DFT results

[HSE06 with spin-orbit coupling] Ba8Bi3C6H6Te3I4F15 [P3]: HSE06 band-gap energy (SOC included) = 0.00 eV
[linear response in r2SCAN] Mg2Zn3Ga [P63/mmc]: electron-phonon coupling constant = 0.39
[r²SCAN] Ca3CdO4 [R-3m]: low-frequency dielectric constant = 14.6
[r²SCAN] Co6Al5Si [Cmmm]: V/N = 11.2 A^3/atom